DFT results

Within r²SCAN+rVV10, the noncentrosymmetric orthorhombic Pca2₁ polymorph of ZrO$_2$ ((101)-oriented layer strained biaxially by 0%, whole-crystal polarization flip by way of the tetragonal polymorph) is found to have a mean anion shift relative to the cation sublattice of 0.577 Å and an effective charge per anion over the polarisation reversal path of -1.97 e. Within LAK on r²SCAN geometries, an O atom (bonded to 1 In and 2 Ga; 3.05 Å from the defect) at an O vacancy (charge 0; the missing O was bonded to 1 In and 2 Ga; nearest metals Ga at 1.4 Å, In at 1.9 Å, Ga at 2.2 Å, In at 3.6 Å and Ga at 3.7 Å) in indium gallium oxide (amorphous, 1 In per 1 Ga) (remark: such values missed their lab check; a learned potential made the glass) is found to have a C_Q(¹⁷O) of 4.89 MHz. The Sc$_\text{Hf}$-Ta$_\text{Hf}$ associate in baddeleyite-type hafnium oxide (charge +1, spin 1/2, about C1 symmetry, nucleus: Ta with 7 O at 1.94 to 2.23 Å, part of the defect, 5.35 Å from the atom with the most spin) was studied in PBEsol on HSE06 geometries (remark: transition-metal guests' couplings missed their lab check; the PAW potential made test molecules' isotropic parts too large; the isotropic part lacks core polarization), where its Fermi contact term of the ¹⁸¹Ta hyperfine coupling equals -0.35 MHz. AlN in the flat-layer P6_3/mmc-type hexagonal structure (planarity imposed), with Ca on 8.33% and Ti on 8.33% of cation sites (lattice-matched in plane to wurtzite (0001), biaxially strained by -1%, one SQS supercell (Al$_{40}$Ca$_4$Ti$_4$N$_{48}$)) was studied in r²SCAN+rVV10 (remark: the same calculation in HSE06 missed its lab check), where its theoretical band gap (counting any defect levels) equals 1.33 eV. Within PW6B95-D3(BJ)//ωB97X-D3(BJ), the vapor-phase exchange reaction [Ti(CH$_3$CH(CH$_3$)O)4] + Si$_2$H$_6$ → [TiH(CH$_3$CH(CH$_3$)O)3] + CH$_3$CH(CH$_3$)OSiH$_2$SiH$_3$ (remark: not checked against measurements) is found to have an enthalpy change from reactants to products at 298 K of 73.0 kJ mol⁻¹. Within RPBE ΔSCF on r²SCAN+rVV10 geometries, a Cl atom (bonded to Ge, and to Ni of the surface; one of 2 alike) of intact adsorbed GeCl4 on bare NiSi(010), in the setting Pnma, whose b is the shortest axis (coverage 0.89 per nm²) (remark: its lab check passed, but had no case like this; the thin slab distorts; the surface is metastable, as it has a lower form; partly dissociated, with a bond stretched by over 18%; at best metastable, as a reacted form is lower) is found to have a Cl 2p3/2 core-level binding energy relative to E$_F$ (calibrated against one experimental peak) of 197.94 eV. Within r²SCAN ΔSCF on r²SCAN+rVV10 geometries, a Pt atom (bonded to 5 C, and to Si of the surface) of intact adsorbed Pt(MeCp)Me3 on bare Si(100), with buckled dimers (p(2×2)) (coverage 0.85 per nm²) (remark: its lab check passed, but had no case like this; partly dissociated, with a bond stretched by over 18%; its calibration, in a metal, may not carry over; at best metastable, as a reacted form is lower; less sure for a transition metal in a compound) is found to have a Pt 4f7/2 BE (vs. E$_{vac}$ of the adsorbate-free surface, one-point calibration to experiment) of 78.07 eV. the reaction CH2CHCH2* → CH2CHCH* + H* on Ni-terminated δ-Ni2Si(100) (axes b < a < c) precovered with 5.7 SiCl per nm² (1.05 nm² cell) was studied in harmonic transition-state theory on optB88-vdW//rev-vdW-DF2 (remark: the same calculation in rev-vdW-DF2 missed its lab check on clean surfaces' barriers; the layer rearranges into a higher form than its reference, and a lower one may exist), where its log10 of the rate constant of the forward reaction in s⁻¹ at 200 °C equals -1.2, its log10 of the rate constant of the forward reaction in s⁻¹ at 300 °C equals 1.3, its log10 of the rate constant of the forward reaction in s⁻¹ at 400 °C equals 3.1 and its log10 of the backward rate constant in site⁻¹ s⁻¹ at 300 °C and unit coverages equals 5.0.